Ta segregated at the Σ3 (111)[1-10] symmetric tilt grain boundary in fcc Rh (substituting for Rh on the boundary plane, one solute atom per 0.75 nm²) was studied in r²SCAN (remark: this method missed its lab check), where its segregation energy from a substitutional site in bulk Rh (negative if bound) equals 0.00 eV.